First-principles data

| Compound | Symmetry | Method | Result |
|---|---|---|---|
| HfNiZn11 | C2/m | DFT (r2SCAN) | ρλ figure of merit along the worst transport axis 18.3 ×10⁻¹⁶ Ω m² |
| Hf3Zn2Ga2 | Immm | DFT (r2SCAN) | E_form -0.43 eV/atom |
| YScGeO5 | C2/c | r²SCAN shifted to the HSE06 gap | refractive index (589 nm, nearly ⊥ bc plane) 1.87; principal index of refraction at λ = 589 nm with vibration direction 6° from c 1.92; real part of the refractive index for E ∥ b at 589 nm 1.96 |
| ThCr2Si2 | I4/mmm | DFT (r2SCAN) | average Th Bader charge 1.69 e; average Cr Bader charge 0.42 e; average Si Bader charge -1.27 e |
| CmIBr2 | C2/m | hybrid DFT (HSE06) | calculated minimum direct band gap 4.50 eV; calculated band-gap energy (incl. SOC) 3.75 eV |
| Sc3Ir2 | P-3m1 | DFT (r2SCAN) | unscreened plasma frequency 3.78 eV; rms band velocity at the Fermi level 3.96 ×10⁵ m/s; interconnect figure of merit ρλ 14.9 ×10⁻¹⁶ Ω m²; ħω_p,min 3.26 eV; maximum Drude plasma frequency 4.65 eV; figure of merit ρλ along the optimal transport axis 9.86 ×10⁻¹⁶ Ω m² |
| RbInS2 | I4/mcm | r²SCAN+rVV10 | elastic stiffness C11 52.9 GPa; elastic stiffness C12 10.7 GPa; elastic stiffness C13 10.9 GPa; elastic stiffness C33 101 GPa; elastic stiffness C44 13.8 GPa; elastic stiffness C66 10.3 GPa |
| Ca5Ir19P12 | P-62m | DFT (r2SCAN) | shear modulus G 77.6 GPa; Young's modulus E 208 GPa; ν 0.34; mass density 12.9 g cm⁻³; incompressibility K 217 GPa; A^U 0.05 |
| Mg3Zr | Pm-3m | DFT (r2SCAN) | average volume of magnesium atoms by Bader partitioning 11.5 Å3; average volume of zirconium atoms by Bader partitioning 53.9 Å3 |
| Ba2PdZn6Ga | R-3m | DFT (r2SCAN) | imaginary part of the interband dielectric function at 0.5 eV 83; imaginary part of the interband dielectric function at 0.75 eV 51; imaginary part of the interband dielectric function at 1 eV 31; imaginary part of the interband dielectric function at 1.25 eV 30; imaginary part of the interband dielectric function at 1.5 eV 30; imaginary part of the interband dielectric function at 2 eV 16 |
| Sc4Rh2Ga | R-3m | DFT (r2SCAN) | bare Drude plasma energy 2.96 eV; lowest principal unscreened plasma frequency 2.81 eV; lowest plasmon excitation energy 13.15 eV; plasmonic figure of merit −ε′/ε″ at 633 nm 0.04; solar absorptance of an opaque sample 47 %; visible light transmittance of a 10 nm film 36 % |
| Ac2In(SH)S4 | Cmc21 | DFT (r2SCAN) | electron DOS mass m_de 0.34 m_e; effective DOS N_c (T = 300 K) 5e+18 cm^-3; energy offset of the second conduction band from the first 0.59 eV; effective mass of holes 1.3 m_e; m_dh* 1.3 m_e; N_v at 300 K 3.9e+19 cm^-3 |